| crystal | space group | functional | remark | energy of mixing from AlGeS3 and GaGeS3 in the P-31m structure [meV/atom] |
|---|---|---|---|---|
| GaAlGe2S6 | P312 | LDA | doubtful: it includes the strain energy of another functional's geometry | 0.292 |